Simulation summary

Au3O4 [P21/c] was studied in PBEsol, where its lowest optical phonon at the zone centre (negative if imaginary) equals 53.45 cm⁻¹. Within PBEsol, Nb2IrPdSi2 [Pmc21] is found to have a lowest optical phonon at the zone centre (negative if imaginary) of 102.3 cm⁻¹. Within PBEsol, NaIrS2 [P-3m1] is found to have a lowest optical phonon at the zone centre (negative if imaginary) of 116.7 cm⁻¹. Co3Sn4 [R-3m] was studied in PET-OMat-S (machine-learned potential), where its lowest optical phonon at the zone centre (negative if imaginary) equals 88.57 cm⁻¹.